Simulation summary

## Ba2La3Al2O9 (I4/mmm)
r²SCAN results
density: 6.54 g/cm³
energy above competing phases: 65 meV/atom
cohesive energy: 6.36 eV/atom
states at Fermi level: 0.17 per eV per atom

## K8Zn4Ge4O15(O2) (P21)
derived from HSE06, and from the study of self-trapping (r²SCAN, with the carrier's self-interaction removed), with any spin-orbit correction results
calculated band gap, with any spin-orbit shift, less the depth of the self-trapped hole's level: 1.76 eV